acetylacetone (enol) adsorbed on hydroxylated hexagonal La2O3(0001), with 10.0 OH per nm², coverage 0.83 per nm², reacted: split into C5H7O2 (on La) and H (on O), 1 O-H bond opened; rev-vdW-DF2//r²SCAN+rVV10 (remark: not checked against measurements; one of several forms of this termination; the surface is metastable, as it has a lower form; other products may be lower); adsorption energy of the reacted state relative to the gas-phase molecule (negative if exothermic) -1.40 eV
H2S adsorbed on bare anatase TiO2(001), coverage 0.78 per nm², reacted: split into SH (on Ti) and H (on O), 1 S-H bond opened; HSE06-D3//r²SCAN+rVV10 (remark: not checked against measurements; the real surface's reconstruction is left out; other products may be lower); adsorption energy of the reacted state relative to the gas-phase molecule (negative if exothermic) -1.91 eV
HexSH adsorbed on W(110), with half a layer of O in threefold hollows (2×1), coverage 0.88 per nm², reacted: split into C6H13S (on W) and H (on W), 1 S-H bond opened; vdW-DF2 (remark: not checked against measurements; other products may be lower); adsorption energy of the reacted state relative to the gas-phase molecule (negative if exothermic) -1.85 eV
SiMe3(NMe2) adsorbed on GaN(0001), with OH on three in four of the top Ga atoms and H2O on the rest, coverage 0.95 per nm², reacted: SiC5H16N (with H from the surface, unbound); r²SCAN+rVV10 (remark: not checked against measurements; the slab has an unscreened polarization field; the surface is metastable, as it has a lower form; other products may be lower); adsorption energy of the reacted state relative to the gas-phase molecule (negative if exothermic) -0.91 eV